First-principles data

Within r²SCAN on HSE06 geometries, a complex of zinc on the aluminum site and yttrium on the aluminum site in AlN (charge 0, spin 1/2, about Cs symmetry, nucleus: Al with 4 N at 1.85 to 1.91 Å, 3.38 Å from the atom with the most spin, mean of 2 alike) (remark: the isotropic part lacks core polarization) is found to have a ²⁷Al isotropic hyperfine coupling constant of -4.13 MHz and a ²⁷Al anisotropic hyperfine constant b (A∥ = a + 2b) of 0.31 MHz.
Within r²SCAN on HSE06 geometries, a complex of a copper interstitial and lanthanum on the aluminum site in α-Al2O3 (charge 0, spin 1/2, about C1 symmetry, nucleus: Al with 5 O at 1.81 to 1.99 Å and 1 Cu at 2.17 Å, 2.17 Å from the atom with the most spin) (remark: this charge is never the stable one; the isotropic part lacks core polarization) is found to have a ²⁷Al isotropic hyperfine coupling constant of 490 MHz and a ²⁷Al anisotropic hyperfine constant b (A∥ = a + 2b) of 24.3 MHz.